{"formula": "wurtzite ZnO", "sg": "P63mc", "case": "Pt on Zn's site, charge -1, spin 1/2, about Cs symmetry, nucleus: Zn with 4 O at 1.95 to 2.02 Å, 3.73 Å from the atom with the most spin", "xc": "DFT-HSE06", "⁶⁷Zn quadrupolar coupling constant CQ [MHz]": 9.88, "EFG asymmetry parameter η": 0.44, "Voronoi spin population of the atom [electrons]": 0.007, "atomic s spin population ρs (PAW sphere) [electrons]": 0.002, "p contribution to the site's PAW-sphere spin magnetisation [electrons]": 0.002, "d contribution to the site's PAW-sphere spin magnetisation [electrons]": 0.002}
{"formula": "α-Al2O3", "sg": "R-3c", "case": "Zn(Al)–Zn(Al) center, charge -1, spin 1/2, about C1 symmetry, nucleus: Zn with 6 O at 1.93 to 2.16 Å, part of the defect, 1.96 Å from the atom with the most spin", "xc": "PBEsol on HSE06 geometries", "remark": "HSE06, which gave the structure, may spread the hole too far", "⁶⁷Zn quadrupolar coupling constant CQ [MHz]": 18.6, "Voronoi spin population of the atom [electrons]": 0.070}
{"formula": "monoclinic Ga1 In1 O4 Zn1", "sg": "P2/m", "case": "N(O)–N(O) center, Ga and Zn ordered in rows, charge +1, spin 1/2, on the O site with 2 Ga and 2 Zn at a mean 1.99 Å and the O site with 2 Ga and 2 Zn at a mean 1.99 Å, about C2h symmetry, nucleus: Zn with 4 O at 1.97 to 2.25 Å and 1 N at 2.29 Å, 2.29 Å from the atom with the most spin, mean of 4 alike", "xc": "DFT-HSE06", "⁶⁷Zn quadrupolar coupling constant CQ [MHz]": 17.2, "EFG asymmetry parameter η": 0.41, "Voronoi spin population of the atom [electrons]": 0.023, "atomic s spin population ρs (PAW sphere) [electrons]": 0.004, "p contribution to the site's PAW-sphere spin magnetisation [electrons]": 0.007, "d contribution to the site's PAW-sphere spin magnetisation [electrons]": 0.007}
{"formula": "wurtzite AlN", "case": "Zn(Al)–Y(Al) center, charge 0, spin 1/2, about Cs symmetry, nucleus: Zn with 4 N at 1.97 to 2.07 Å, part of the defect, 2.07 Å from the atom with the most spin", "xc": "r2SCAN on HSE06 geometries", "⁶⁷Zn quadrupolar coupling constant CQ [MHz]": 29.7, "Voronoi spin population of the atom [electrons]": 0.045}